Computed values

orthorhombic Fe1 La5 Zn2 (Pbam)
functional: DFT (r2SCAN)
minimum La–Fe interatomic distance: 2.57 angstrom
minimum La–Zn interatomic distance: 3.15 angstrom